Computed values

DFT (r2SCAN) gives hexagonal KC6 in P63/mmc a formation energy of -0.04 eV/atom.